{"compound": "monoclinic ZrO2", "space_group": "P21/c", "system": "Al on Zr's site next to N on O's site, charge +3, spin 1/2, on the O site with 3 Zr at a mean 2.09 Å, about C1 symmetry, nucleus: Zr with 7 O at 2.03 to 2.40 Å, 3.38 Å from the atom with the most spin", "method": "HSE", "remark": "the isotropic part is numerically unsure by about 3 MHz; the isotropic part lacks core polarization", "isotropic ⁹¹Zr hyperfine coupling a [MHz]": -4.95}
{"compound": "HfZrO4", "space_group": "Pc", "system": "F on O's site next to La on Hf's site, polar orthorhombic phase, Hf and Zr in alternate (001) planes, charge +1, spin 1/2, on the O site with 1 Hf and 2 Zr at a mean 2.11 Å, about C1 symmetry, nucleus: Zr with 7 O at 2.01 to 2.35 Å, 2.11 Å from the atom with the most spin", "method": "DD-PBE0 on HSE06 geometries", "remark": "a lower, rearranged state exists; the isotropic part is numerically unsure by about 3 MHz; the isotropic part lacks core polarization", "isotropic ⁹¹Zr hyperfine coupling a [MHz]": 13.6}